{"compound": "HfPt₇", "space_group": "Fm-3m", "method": "r2SCAN+rVV10", "remark": "doubtful: it includes the strain energy of another functional's geometry", "energy of formation [eV/atom]": -0.55}
{"compound": "In4GaSb5", "space_group": "I-4", "method": "vdW-DF-C09", "energy of formation [eV/atom]": -0.06}